## BaSrPb2O6 in No. 44, +4.5% shear strain between [100] and [010]
WC results
computed energy gap: 0.32 eV

## Ca3Cu2O4Cl2 in I4/mmm
PET-OMat-S (machine-learned potential) results
cell volume per atom: 14.9 Å³/atom

## Ca2Hg3Ge in No. 166, +2% uniaxial strain along [11-20]
DFT-PBE results
cell volume per atom: 25.4 Å³/atom

## MgZn in P-6m2, +1.5% biaxial strain in the (0001) plane
PBE+D4 results
remark: without LO-TO splitting
ω_max(Γ): 261 cm⁻¹